First-principles data

MgSc2Ru in P4/mmm (on the lattice of MgSc2Zr) was studied in HSE06 (remark: without LO-TO splitting), where its ω_max(Γ) equals 282 cm-1.